With r2SCAN+rVV10, we obtain for monoclinic Tl₂SiSe₂S in C2/m (remark: elastically unstable) a stiffness coefficient c11 of 44.1 GPa, a stiffness coefficient c12 of 4.2 GPa, a stiffness coefficient c13 of 18.4 GPa, a stiffness coefficient c22 of 55.2 GPa, a stiffness coefficient c23 of 8.6 GPa and a stiffness coefficient c33 of 52.3 GPa. With DFT-r2SCAN, we obtain for orthorhombic Ca₃Ga₄ in Immm a stiffness coefficient c11 of 33.6 GPa, a stiffness coefficient c12 of 37.5 GPa, a stiffness coefficient c13 of 36.6 GPa, a stiffness coefficient c22 of 100 GPa, a stiffness coefficient c23 of 21.4 GPa and a stiffness coefficient c33 of 86.7 GPa. With r2SCAN+rVV10, we obtain for monoclinic C₁₄H₁₂B₂O₄ in P2₁/c a stiffness coefficient c11 of 13.9 GPa, a stiffness coefficient c12 of 10.4 GPa, a stiffness coefficient c13 of 4.1 GPa, a stiffness coefficient c22 of 33.0 GPa, a stiffness coefficient c23 of 2.0 GPa and a stiffness coefficient c33 of 235 GPa. Calculations on monoclinic barium carbonate with DFT-r2SCAN yield a stiffness coefficient c46 of -4.6 GPa.